DFT results

With r2SCAN+rVV10, we obtain for C8H10CuN8O6 in P-1, #2 a net magnetization of 0.0 Bohr magnetons per atom. Calculations on BaPd2F6 in I4/mmm with r2SCAN shifted to the HSE06 gap yield an index of refraction at 589 nm for light polarized perpendicular to the c-axis of 2.56 and a refractive index along the c axis at 589 nm of 1.73. Calculations on barium copper arsenide (BaCu5As3) in Cmcm, #63 with r2SCAN yield an electric field gradient (EFG) Vzz at barium nuclei of 2.24 ×10²¹ V/m², an EFG asymmetry parameter η at the Ba site of 0.71, a Ba quadrupolar coupling constant CQ (absolute value) of 12.8 MHz and a highest pure quadrupole resonance frequency of barium of 6.90 MHz. With r2SCAN, we obtain for chromium phosphide (Cr2P) in P-62m, #189 a C11 of 241 GPa, a C12 of 67.7 GPa, a C13 of 47.3 GPa, a C33 of 181 GPa and a C44 of 71.3 GPa. With r2SCAN, we obtain for SrIrIn3Ga intermetallic in Pmma, #51 a Sr-4d N(EF) per eV per Sr atom of 0.24, an Ir-5d N(EF) per eV per Ir atom of 0.29, an In-5s N(EF) per eV per In atom of 0.022, an In-5p N(EF) per eV per In atom of 0.27, a Ga-4s N(EF) per eV per Ga atom of 0.063 and a Ga-4p N(EF) per eV per Ga atom of 0.17. Calculations on lithium zinc neptunium oxide (Li4ZnNpO6) in C2, #5 with r2SCAN yield a convex hull distance ΔE_hull of 41 meV/atom, a cohesive energy per atom of 4.85 eV per atom, a mass per unit volume of 6.02 g/cm3 and a ΔHf (incl. SOC) of -2.445 eV per atom. Calculations on Na2(HF2)F2 in P2/m with r2SCAN shifted to the HSE06 gap yield a n(589 nm) at 48° from c of 1.27, a RI at 589 nm (along b) of 1.27 and an index of refraction at 589 nm along a principal axis tilted 27° from a of 1.61. With r2SCAN+U shifted to the HSE06 gap, we obtain for iron oxide (Fe23O25) in P-1, #2 a calculated offset of the absorption onset above the band gap of 0.09 eV, an absorption threshold for vertical transitions at α = 10 μm⁻¹ of 1.85 eV, a 589 nm absorption coefficient due to k-conserving transitions of 7.6 per μm and an ideal PCE at 0.5 μm absorber thickness (direct transitions only) of 28.7 %. Calculations on chromium niobium selenide (CrNb3Se6) in P1, #1 with r2SCAN yield a Pugh's ductility index (B/G) of 1.44, a longitudinal wave velocity of 4.37 km s⁻¹, a vt of 2.62 km s⁻¹, a Debye-averaged speed of sound of 2.90 km s⁻¹, a ΘD of 313 K and a κph,min of 0.70 W/(m K). Calculations on YMgGa4 intermetallic in P-6m2, #187 with r2SCAN yield an yttrium 4d occupation number per atom of 2.3, a normalized first moment of the occupied Y 4d projected density of states about EF of -2.79 eV, a gallium 4s occupation number per atom of 1.1, a normalized first moment of the occupied Ga 4s projected density of states about EF of -6.99 eV, a gallium 4p occupation number per atom of 2.3 and a normalized first moment of the occupied Ga 4p projected density of states about EF of -3.69 eV. Calculations on lanthanum magnesium copper silicide (LaMgCu2Si2) in P-3m1, #164 with r2SCAN yield an optical absorption per unit volume of a small spherical particle in water between 400 and 700 nm of 14 μm²/μm³ and an optical absorption per unit volume of a small spherical particle in water between 700 and 1350 nm of 7.5 μm²/μm³. Calculations on Hf2Ni intermetallic in C2/m, #12 with r2SCAN yield a reflectivity (450 nm) of 53 %, a reflectivity (550 nm) of 55 %, a reflectivity (633 nm) of 58 % and a reflectivity (650 nm) of 58 %. With r2SCAN+rVV10, we obtain for Cu2InAlTe4 in I-4 a Pugh's ductility index (B/G) of 2.31, a longitudinal wave velocity of 3.91 km s⁻¹, a vt of 2.05 km s⁻¹, a Debye-averaged speed of sound of 2.29 km s⁻¹, a ΘD of 224 K and a κph,min of 0.48 W/(m K). Calculations on kalsilite KAlSiO4 in P31c, #159 with r2SCAN yield a ⟨q_Bader⟩(K) of 0.88 e, a ⟨q_Bader⟩(Al) of 2.58 e, a ⟨q_Bader⟩(Si) of 3.34 e and a ⟨q_Bader⟩(O) of -1.70 e. With r2SCAN+U, we obtain for iron titanium oxide (Fe9Ti7O24) in P1, #1 an effective electron mass along a direction 15° from [010] of 7.6 m_0 and an effective mass of electrons at an angle of 14° to the crystallographic a axis of 11 m_0. With r2SCAN+rVV10, we obtain for C5H3N3 in P212121, #19 a ΔHf of 0.2 eV per atom.